Calculated properties

When aluminum and vanadium co-doped tetragonal-phase ZrO2 (P42/nmc), at 9.38% and 9.38% of cation sites, respectively (0 GPa, Zr26Al3V3O64 quasirandom supercell, single configuration) is calculated with HSE06 (remark: not checked against measurements; the tetragonal cell is distorted, and is tetragonal only on average), the computed band gap (counting any defect levels) is 3.89 eV.
We ran PBEsol on rutile TiO2 with 2 In for Ti and 2 Sb for Ti in 8 formula units (lowest arrangement found, stress-free, space group Cm) (remark: not checked against measurements) and found that its computed band gap is 1.80 eV.
When Ge:ZrO2, tetragonal P42/nmc, 3.12% cation-site substitution with 3.12% O-site vacancies that are not charge-compensated (0 GPa, Zr31GeO62 quasirandom supercell, single configuration) is calculated with HSE06 (remark: not checked against measurements), the computed band gap (counting any defect levels) is 2.13 eV.
When Hf0.5Zr0.5O2 in the polar orthorhombic Pca2_1 structure with Gd replacing 12.5% and Ti replacing 6.25% of the cations, charge-balanced by vacancies on 3.12% of the O sites (0 GPa, Hf13Zr13Gd4Ti2O62 quasirandom supercell, single configuration) is calculated with r2SCAN (remark: not checked against measurements; the polar phase is strongly distorted; 4f levels left out), the computed band gap (counting any defect levels) is 3.38 eV.
When hexagonal wurtzite AlN having Zn on 12.5% of its cation sites and compensating vacancies on 4.17% of its N sites (0 GPa, Al42Zn6N46 quasirandom supercell, single configuration) is calculated with HSE06 on r²SCAN+rVV10 geometries (remark: this method missed its lab check), the computed band gap (counting any defect levels) is 2.06 eV.
When polar orthorhombic (Pca21) Hf0.5Zr0.5O2 with Sn on 18.8% of the cation sites (stress-free, one quasi-random Hf13Zr13Sn6O64 cell, uniform polarization reversal through the tetragonal structure) is calculated with HSE06 on r²SCAN+rVV10 geometries, the computed band gap (at the transition state) is 5.40 eV.
When V,N-codoped t-Hf0.5Zr0.5O2 (P42/nmc) with 6.25% V on the cation sublattice and 3.12% N on the anion sublattice (0 GPa, Hf15Zr15V2O62N2 quasirandom supercell, single configuration) is calculated with r²SCAN+rVV10 (remark: not checked against measurements), the computed band gap (counting any defect levels) is 2.93 eV.
When ZnO (wurtzite), Mg content 50% of cation sites ((0001) layer biaxially strained by -1%, one Zn24Mg24O48 quasirandom cell, no configurational averaging) is calculated with r2SCAN (remark: the same calculation in HSE06 missed its lab check), the computed band gap (counting any defect levels) is 2.47 eV.
We ran LDA on hexagonal wurtzite AlN having Be on 18.8% of its cation sites and compensating vacancies on 6.25% of its N sites (0 GPa, Al39Be9N45 quasirandom supercell, single configuration) (remark: the same calculation in HSE06 missed its lab check) and found that its computed band gap (counting any defect levels) is 2.13 eV.
When Ni-doped orthorhombic Pbcn HfO2 with 3.12% of cation sites doped and charge-compensating O vacancies on 1.56% of O sites (0 GPa, Hf31NiO63 quasirandom supercell, single configuration) is calculated with r²SCAN+rVV10 (remark: not checked against measurements), the computed band gap (counting any defect levels) is 2.53 eV.
When rutile TiO2 ((100) film strained 25% of the way to the lattice of RhO2, space group Pnnm) is calculated with HSE06 on r²SCAN+rVV10 geometries (remark: not checked against measurements), the computed band gap is 3.39 eV.
When perovskite CaTiO3 (stress-free, space group Pnma) is calculated with HSE06 on r²SCAN+rVV10 geometries (remark: not checked against measurements), the computed band gap is 3.97 eV.
We ran HSE06 on r²SCAN+rVV10 geometries on wurtzite GaN with Zn on 25% of the cation sites and Hf on 25% of the cation sites (stress-free, one quasi-random Ga24Zn12Hf12N48 cell, uniform polarization reversal through the layered hexagonal structure) and found that its computed band gap (at the transition state) is 2.15 eV.
When perovskite SrTiO3 with 1 Ba for Sr in 4 formula units ((001) film clamped to the lattice of SrRuO3, space group Pm) is calculated with HSE06 on r²SCAN+rVV10 geometries (remark: not checked against measurements; for one orientation of the dopants), the computed band gap is 3.40 eV.
When the tetragonal (P42/nmc) phase of HfO2 doped with Pb on 3.12% of cation sites, with 1.56% of the O sites vacant for charge compensation (0 GPa, Hf31PbO63 quasirandom supercell, single configuration) is calculated with HSE06 (remark: not checked against measurements; the tetragonal cell is distorted, and is tetragonal only on average), the computed band gap (counting any defect levels) is 5.05 eV.
When AlN (wurtzite), Lu content 16.7% of cation sites ((0001) layer biaxially strained by -3%, one Al40Lu8N48 quasirandom cell, no configurational averaging) is calculated with HSE06 on r²SCAN+rVV10 geometries (remark: this method missed its lab check), the computed band gap (counting any defect levels) is 5.07 eV.
We ran HSE06 on r²SCAN+rVV10 geometries on antipolar orthorhombic (Pbca) HfO2 with uncompensated vacancies on 1.56% of the O sites (clamped to the polar phase's (111) plane at +2% biaxial strain, in its own lowest orientation, Hf32O63 cell) (remark: not checked against measurements) and found that its computed band gap (counting any defect levels) is 2.59 eV.
When Al/Nb co-substituted Sr3Ti2O7 (Ruddlesden-Popper phase, 1 Al and 1 Nb replacing Ti in 2 f.u.) (lowest arrangement found, stress-free, space group Amm2) is calculated with HSE06 on r²SCAN+rVV10 geometries (remark: not checked against measurements), the computed band gap is 3.43 eV.
We ran HSE06 on r²SCAN+rVV10 geometries on polar orthorhombic (Pca21) ZrO2 with Y on 12.5% of the cation sites and Mo on 6.25% of the cation sites (stress-free, one quasi-random Zr26Y4Mo2O64 cell, lowest unconstrained path found for polarization reversal in 32 formula units) and found that its computed band gap (at the transition state) is 3.26 eV.
We ran HSE06 on r²SCAN+rVV10 geometries on monoclinic ZrO2 (P21/c) alloyed with Ti at 12.5% of the metal sites (film constrained in plane to the (111) net of the polar phase, biaxially strained by +2%, own lowest-energy orientation, alloy modeled by one Zr28Ti4O64 SQS) (remark: not checked against measurements) and found that its computed band gap (counting any defect levels) is 4.76 eV.
We ran HSE06 on r²SCAN+rVV10 geometries on wurtzite AlN with Ca on 8.33% of the cation sites and Zr on 8.33% of the cation sites (stress-free, one quasi-random Al40Ca4Zr4N48 cell, lowest unconstrained path found for polarization reversal in 48 formula units) and found that its computed band gap (at the transition state) is 3.59 eV.
We ran r2SCAN on tetragonal P42/nmc Hf0.5Zr0.5O2 with Ti substituting 6.25% of the cations (film constrained in plane to the (001) net of the polar phase, biaxially strained by -3%, own lowest-energy orientation, alloy modeled by one Hf15Zr15Ti2O64 SQS) (remark: not checked against measurements; the tetragonal cell has distorted in this method) and found that its computed band gap (counting any defect levels) is 3.91 eV.
When the 180° domain wall on (010) in polar orthorhombic (Pca21) Hf0.5Zr0.5O2 (with the tetragonal pattern reversed and the polar layers in register, which is locally Pbca, cations ordered in planes that alternate along c, at -1% biaxial strain across the polar axis) is calculated with r²SCAN+rVV10 (remark: not checked against measurements), the computed band gap (of a single domain, on the supercell's k-mesh) is 4.53 eV, the computed band gap (with the walls, on the supercell's k-mesh) is 4.49 eV, the valence band edge relative to a single domain's is -0.01 eV and the conduction band edge relative to a single domain's is -0.05 eV.
When monolayer Ga2S3 in the α-In2Se3 structure (+4% equibiaxial strain, relaxation seeded with a polar structure, top/bottom metal coordination 6/4) is calculated with LDA (remark: not checked against measurements), the computed band gap is 1.37 eV.
When polar Pca2₁ orthorhombic Hf0.5Zr0.5O2 ((001) layer biaxially strained by 0%, one Hf16Zr16O64 quasirandom cell, no configurational averaging) is calculated with LDA (remark: not checked against measurements), the computed band gap is 4.06 eV.
We ran HSE06 on r²SCAN+rVV10 geometries on ZnO:Mg (4.17 cat%), layered hexagonal structure with the layers fixed flat (0 GPa, Zn46Mg2O48 quasirandom supercell, single configuration) (remark: this method missed its lab check) and found that its computed band gap (counting any defect levels) is 2.79 eV.
When wurtzite AlN alloyed with Ca and Zr at 16.7% and 16.7% of the cation sites, respectively ((0001) layer biaxially strained by +2%, one Al32Ca8Zr8N48 quasirandom cell, no configurational averaging) is calculated with HSE06 on r²SCAN+rVV10 geometries (remark: this method missed its lab check), the computed band gap (counting any defect levels) is 2.59 eV.
We ran LDA on perovskite-phase BaSnO3 ((110) epilayer with 0% biaxial strain, sp. gr. C2/m) (remark: not checked against measurements; its symmetry isn't settled) and found that its computed band gap is 1.22 eV.
When indium-doped zinc blende Al0.75Sc0.25N, 8.33 at.% on the cation sublattice (0 GPa, Al32Sc12In4N48 quasirandom supercell, single configuration) is calculated with HSE06 on r²SCAN+rVV10 geometries (remark: this method missed its lab check), the computed band gap (counting any defect levels) is 4.08 eV.
We ran LDA on tetragonal (P42/nmc) ZrO2 with Cr on 18.8% of the cation sites and compensating vacancies on 4.69% of the O sites (stress-free, one quasi-random Zr26Cr6O61 cell) (remark: not checked against measurements; the tetragonal cell is distorted, and is tetragonal only on average) and found that its computed band gap (counting any defect levels) is 0.48 eV.
When rs-AlN with 33.3 cation% Mg and 16.7 cation% V (0 GPa, Al24Mg16V8N48 quasirandom supercell, single configuration) is calculated with PBEsol (remark: the same calculation in HSE06 missed its lab check), the computed band gap (counting any defect levels) is 0.73 eV.
When (Ga, P) co-doped anatase TiO2 (1 Ga_Ti + 1 P_Ti in 16 f.u.) (lowest-energy configuration found, zero stress, space group P1) is calculated with DD-PBE0 on r²SCAN+rVV10 geometries (remark: not checked against measurements), the computed band gap is 3.60 eV.